[HSE06 on r2SCAN+rVV10 geometries] a free-standing (-101) film of 5 cation layers cut from monoclinic (P21/c) ZrO2, bare (remark: not checked against measurements): surface energy (mean of both faces) = 1.35 J/m2, energy relative to the bulk monoclinic (P21/c) phase = 597.3 meV per cation, magnitude of the difference between its faces' vacuum levels = 0.00 eV
[LC-ωPBE-D3(BJ)/SMD//B3LYP-D4] conversion of Si(OH)2(NH2)(OSiH3) and H3PO4 to Si(OH)2(NH2)(OP(O)(OH)2) and SiH3(OH) in aqueous medium, in pure water, 1 M undissociated molecules, continuum solvation only (remark: checked against only a few measurements): Gibbs energy of reaction at 25 °C = -3.6 kJ/mol
[scalar-relativistic LDA] neutral V atom interacting with a neutral Rb atom in vacuum, lowest electronic state found, classical scattering, repulsive part of the potential, vs. center-of-mass energy (remark: not checked against measurements): momentum-transfer cross section (at 100 eV) = 4.03 Å², momentum-transfer cross section (at 300 eV) = 2.46 Å², momentum-transfer cross section (at 1000 eV) = 1.28 Å², momentum-transfer cross section (at 3000 eV) = 0.625 Å²
[transition-state theory on rev-vdW-DF2//r2SCAN+rVV10] fluorinated wurtzite ZnO(10-10) with 11.9 F/nm², ligand transfer F* + SiCl2(CH3)2 → Cl* + SiFCl(CH3)2, which hands Cl to a top Zn atom (originally bonded to 4 F and 1 O), simulation cell with a 1.34 nm² cross-section parallel to the surface (remark: r2SCAN+rVV10 missed its lab check on barriers; a higher saddle may lie on the way; the surface is metastable, as it has a lower form): log10 of the rate of crossing the barrier in s⁻¹ (from the gas at 1 Torr, per free site, 150 °C) = -1.4, log10 of the rate of crossing the barrier in s⁻¹ (from the gas at 1 Torr, per free site, 250 °C) = -1.1, log10 of the rate of crossing the barrier in s⁻¹ (from the gas at 1 Torr, per free site, 350 °C) = -0.8, log10 of the rate constant of crossing the barrier in s⁻¹ (from the adsorbed state, 150 °C) = 5.4, log10 of the rate constant of crossing the barrier in s⁻¹ (from the adsorbed state, 250 °C) = 6.6, log10 of the rate constant of crossing the barrier in s⁻¹ (from the adsorbed state, 350 °C) = 7.5
[RPBE//rev-vdW-DF2] CH3N(ads) → CH2N(ads) + H(ads) on NiAl(110) with mixed Al/Ni termination: activation barrier from the adsorbed reactant = 1.11 eV
[rev-vdW-DF2//r2SCAN+rVV10] Br2 adsorbed on Si(100)-(2×1), with one OH and one H on each dimer, and every OH on the same side of the row, coverage 0.85 per nm², intact (remark: not checked against measurements; at best metastable, as a reacted form is lower in r2SCAN+rVV10): adsorption energy (negative if bound) = -0.49 eV
[scalar-relativistic MP2] neutral In atom interacting with a neutral Tl atom in vacuum, lowest electronic state found, classical scattering, repulsive part of the potential, vs. center-of-mass energy (remark: not checked against measurements): momentum-transfer cross section (at 100 eV) = 5.86 Å², momentum-transfer cross section (at 300 eV) = 3.89 Å²
[TASK on r2SCAN geometries] diamond-cubic Si (Fd-3m) with 3.12% of its atoms replaced by Al (1.5×10²¹ cm⁻³), neutral dopants in a periodic supercell, undoped r2SCAN lattice parameters, without SOC (remark: not checked against measurements): number of free holes per dopant = 1
[HSE06] interstitial O in a stack of amorphous HfO2 between Ti3AlC(001) electrodes, 1.8 Å from the electrode's outer plane at interface 2, 7.2×10¹³ per cm² (remark: one site in one model; run without spin; not checked against measurements): formation energy at the electrode's Fermi level (against O2 molecules) = -5.28 eV
[RPBE//rev-vdW-DF2] the reaction Ta(N(CH3)2)2N* → Ta(N(CH3)2)2* + N* on N-terminated ε-TaN(10-11) (remark: the saddle has no imaginary mode on a rigid slab): activation barrier from the adsorbed reactant = 1.59 eV
[RPBE] single ruthenium adatom on the (100) surface of copper whose outermost layer is 25 at.% ruthenium (remark: the same calculation in r2SCAN+rVV10 missed its lab check on metal adatoms; the slab's magnetism may be an artefact; the added element's arrangement is assumed): adsorption energy from the free atom (negative if bound) = -4.239 eV
[optB88-vdW//r2SCAN+rVV10] a-Si2N2O surface with 1.7 NH2 nm⁻², 3.4 OH nm⁻² and 3.4 NH nm⁻², reaction N-H* + Ru(EtCp)2 → N-Ru(EtCp)* + EtCpH (Ru(EtCp)2 = bis(ethylcyclopentadienyl)ruthenium), cell footprint 1.18 nm² (remark: not checked against measurements; its edge-sharing tetrahedra may be unusually reactive; one patch of a glass that a learned potential made; the slab has a lower form): reaction energy (from the separated reactants to the adsorbed products) = 0.30 eV, reaction energy (from the separated reactants to the separated products) = 2.23 eV, reaction energy (from the separated reactants to the separated products, with the surface annealed) = 1.84 eV, desorption energy of the gaseous product = 1.94 eV
[r2SCAN molecular dynamics] initially bare monoclinic HfO2(-111), then modified (added HCl: 3.1 per nm²), recoil ejection of Cl from the surface, PKA: outermost Cl with 1 Cl–Hf bond to the surface, E_PKA = 6.016 eV, direction: outward normal, cell: 1.31 nm², temperature: 0 K, one trajectory (remark: the fragment may still share charge with the slab where its flight was stopped): gain in potential energy (at 10.3 fs) = 0.75 eV, gain in potential energy (at 19.3 fs) = 1.55 eV, gain in potential energy (at 29.8 fs) = 2.28 eV, gain in potential energy (at 41.8 fs) = 2.81 eV, gain in potential energy (at 53.8 fs) = 3.18 eV
[HSE06] amorphous InGaZnO4 quenched at 3 K/ps, O vacancy (charge +1; the missing O was bonded to 2 In, 1 Ga and 1 Zn; nearest metals Zn at 1.8 Å, In at 2.0 Å, Ga at 2.1 Å, In at 3.1 Å and Ga at 3.6 Å) (remark: not checked against measurements; a learned potential made the glass; it may ionize in a larger cell): energy relative to the mean of the two neighbouring charge states (positive if this form is never stable) = 1.39 eV
[harmonic transition-state theory on r2SCAN+rVV10//rev-vdW-DF2] reaction H2O* + O* → 2 OH* on Si-terminated hexagonal MoSi2(10-11) (remark: the same calculation in rev-vdW-DF2 missed its lab check on barriers): log10 of the forward rate constant in s⁻¹ (200 °C, per site at unit coverages) = 11.2, log10 of the forward rate constant in s⁻¹ (300 °C, per site at unit coverages) = 11.4, log10 of the forward rate constant in s⁻¹ (400 °C, per site at unit coverages) = 11.5, log10 of the backward rate constant in s⁻¹ (300 °C, per site at unit coverages) = 2.9
[r2SCAN+rVV10 + harmonic transition-state theory on rescaled r2SCAN geometries and vibrations] aluminium [Fm-3m, cubic], B hopping between interstitial positions, p(B2H6) = p(H2) = 1 bar, assuming a dilute solution and no compound formation (remark: the same calculation in r2SCAN missed its lab check on diffusivities): log10 of the permeability in atoms/(m s) (100 °C) = -4.4, log10 of the permeability in atoms/(m s) (400 °C) = 10.2